Calculated properties

substrate-free HfO<sub>2</sub> film with a thickness of 6 cation layers, cut parallel to the (001) plane of the polar Pca21 crystal, polar axis c, in-plane lattice relaxed, with areas as cut, with 1 × (OH⁻ added on the positive face and H⁺ added on the negative face) per 26 Å² cell / r²SCAN+rVV10 (remark: not checked against measurements) / deviation of the cation interplanar spacing d_1,2 from its bulk value (planes indexed from the surface with positive polarization charge): -3.9 % / deviation of the cation interplanar spacing d_2,3 from its bulk value (planes indexed from the surface with positive polarization charge): -0.2 % / deviation of the cation interplanar spacing d_3,4 from its bulk value (planes indexed from the surface with positive polarization charge): -0.3 % / deviation of the cation interplanar spacing d_4,5 from its bulk value (planes indexed from the surface with positive polarization charge): 0.6 % / deviation of the cation interplanar spacing d_5,6 from its bulk value (planes indexed from the surface with positive polarization charge): -1.2 %
elementary step COOH* + * → COH* + O* on Rh(111) / RPBE//rev-vdW-DF2 (remark: not checked against measurements) / reaction energy E<sub>rxn</sub>, non-interacting separate adsorbates: 0.09 eV
adsorbed N<sub>2</sub> on Co/Si-terminated CoSi(100) / detailed balance with unit sticking on optB88-vdW//rev-vdW-DF2 (remark: the same calculation in rev-vdW-DF2 missed its lab check on binding energies) / log₁₀ of the desorption rate coefficient in s⁻¹ at 200 °C: 5.6 / log₁₀ of the desorption rate coefficient in s⁻¹ at 300 °C: 7.2 / log₁₀ of the desorption rate coefficient in s⁻¹ at 400 °C: 8.4
AlRu [Pm-3m, no. 221], self-supporting film (orientation (110), thickness 1.9 nm), 9 monolayers / PBEsol on rescaled r²SCAN geometries (remark: functionals differ widely on its moments) / max. site magnetic moment: 0.00 μ_B
the reaction acac* → CH3C(O)CHC(CH2)O* + H* on Mo(321), acac: acetylacetonate / r²SCAN+rVV10//rev-vdW-DF2 (remark: the same calculation in rev-vdW-DF2 missed its lab check) / activation energy (E<sub>a</sub>) relative to the adsorbed reactant state: 0.36 eV
H⁺ fragment ion production via e⁻ + GaH<sub>2</sub>(PH<sub>3</sub>) → GaH(PH<sub>3</sub>) + H⁺ + 2e⁻ in the gas phase / B2GP-PLYP-D3(BJ)//ωB97X-D3(BJ) (remark: not checked against measurements) / minimum energy thermochemically required for the reaction at 0 K: 15.45 eV
the reaction Ir(cyclo[C(CHCH3)CHCHCHCH])* → Ir* + cyclo[C(CHCH3)CHCHCHCH]* on Al/Ir-terminated IrAl(110) / rev-vdW-DF2 (remark: this method missed its lab check; a much lower path may exist) / activation energy (E<sub>a</sub>) relative to the adsorbed reactant state: 1.45 eV
NO/Cu(111), cell cross-section 0.9 nm^2 / optB88-vdW//rev-vdW-DF2 / coverage-averaged adsorption energy at 1.1/nm², per adsorbate, negative when stable: -1.20 eV / coverage-averaged adsorption energy at 4.4/nm², per adsorbate, negative when stable: -1.25 eV / coverage-averaged adsorption energy at 6.7/nm², per adsorbate, negative when stable: -1.21 eV / coverage-averaged adsorption energy at 8.9/nm², per adsorbate, negative when stable: -1.21 eV / coverage-averaged adsorption energy at 11.1/nm², per adsorbate, negative when stable: -1.16 eV / coverage-averaged adsorption energy at 13.3/nm², per adsorbate, negative when stable: -1.12 eV
amorphous In-Zn oxide (In:Zn = 1:1), O atom (neighbours In at 2.09 Å (which has 6 O), In at 2.14 Å (6 O), In at 2.23 Å (5 O); 2.82 Å from the defect) at interstitial H (charge -1; as H on metal; nearest metals Zn at 1.7 Å, In at 1.9 Å, Zn at 2.5 Å, Zn at 3.2 Å and In at 3.3 Å) / r²SCAN ΔSCF (remark: not checked against measurements; a learned potential made the glass; usually not the lowest form at this charge; without the cell's charged background, about 0.2 eV higher per unit of positive charge) / O 1s BE shift vs. mean O BE of the defect-free film: -0.80 eV
O-deficient, Ga-doped monoclinic ZrO<sub>2</sub> (P21/c), 12.5% of cation sites holding Ga and 3.12% of O sites empty for charge neutrality, in-plane lattice fixed to the polar phase's (001) plane at +2% biaxial strain, most stable orientation of this phase, one Zr<sub>28</sub>Ga<sub>4</sub>O<sub>62</sub> special quasirandom structure / r²SCAN+rVV10 (remark: not checked against measurements) / short lattice constant of the pseudocubic cell: 5.088 Å / median of the three pseudocubic lattice parameters: 5.144 Å / largest of the three pseudocubic cell lengths: 5.367 Å
TiGeSb [P4/nmm, no. 129], crystal structure from r2SCAN / PBEsol + Boltzmann transport with a constant mean free path (remark: not checked against measurements) / three-axis average of the transverse orbital MR at a field-mean free path product of 100 T nm: 1.1 % / three-axis average of the transverse orbital MR at a field-mean free path product of 1000 T nm: 38 % / longitudinal orbital MR (three-axis average, field × mean free path = 100 T nm): 0.51 % / longitudinal orbital MR (three-axis average, field × mean free path = 1000 T nm): 14 %
a Si dangling bond (backed by two Si and one O) near the interface of Al2O3 on Si(001), 0.6 Å into the Si from interface 1, the upper (001) face of Si against Al2O3, total charge 0, reaction: Si• + H2 → Si-H + H / LC-ωPBE (remark: one path at one site in one model; the released atom ends up bonded, not free; may include a change elsewhere in the stack; the same calculation in HSE06 missed its lab check) / E<sub>IS</sub> relative to neutral DB + H<sub>2</sub>(g): 0.16 eV / apparent reaction barrier measured from the isolated neutral dangling bond and gaseous H<sub>2</sub>: 1.02 eV / reaction energy referenced to isolated reactants, with the products fully separated: 0.96 eV
substrate-free Hf<sub>0.5</sub>Zr<sub>0.5</sub>O<sub>2</sub> film with a thickness of 5 cation layers, cut parallel to the (111) plane of the polar Pca21 crystal, polar axis c, Hf and Zr in alternate planes, at -3% biaxial strain, bare, faces named by its polarization as cut / one-shot HSE06 on r²SCAN+rVV10 orbitals and geometries (remark: not checked against measurements; the film left that phase as it relaxed, and what it became depends on the search) / (E<sub>slab</sub> − N·E<sub>bulk</sub>)/(2A), with E<sub>bulk</sub> at the same strain as the slab: 1.015 J/m^2 / ΔE vs. unstrained bulk m-phase (P21/c): 418.3 meV per cation
Cu<sub>8</sub>BaP<sub>4</sub> [I4/m, no. 87], crystal structure from r2SCAN / DFT-r2SCAN / ⟨v<sub>F</sub>⟩: 4.99 ×10⁵ m/s
C54 TiSi2(001) / one sheet of graphene / C54 TiSi2(001) junction, listed from the bottom up, matched at 1:4:1 surface cells, strained by up to 1.8%, each crystal's close-packed rows turned from the last one's by 29° then 29°, with a the shortest axis and c the longest, taking the sheet's zigzag rows / PBEsol + Landauer transport (remark: the same calculation in r2SCAN missed its lab check on sharp joins of pure metals; an idealized interface) / RA product: 7.44 fΩ m² / average reflection probability R: 79.5 % / G/A (Landauer): 0.1069 ×10¹⁵ S/m²
InGaZnO<sub>4</sub> (amorphous), In atom (bonded to 6 O and 1 H; to 6 O without the defect; 2.08 Å from the defect) at an O vacancy holding one H (charge -1; as H on metal; the missing O was bonded to 2 In, 1 Ga and 1 Zn; nearest metals In at 1.6 Å, In at 2.0 Å, Zn at 2.2 Å, Ga at 3.3 Å and Ga at 3.4 Å) / DFT-r2SCAN (remark: not checked against measurements; a learned potential made the glass; metals trap two of the electrons, and in HSE06 such forms are almost never as stable as charge +1; without the cell's charged background, about 0.2 eV higher per unit of positive charge; with the core hole its sign may differ) / In 1s binding energy shift without final-state effects, relative to the In average in the defect-free film: 0.22 eV / In 1s BE shift (initial state only, same atom, defective minus pristine): 0.37 eV